Compound, Symmetry, Functional, Theoretical band gap [eV]
cubic perovskite CaHfO3, Pm-3m, GW (G₀W₀@LDA), 5.57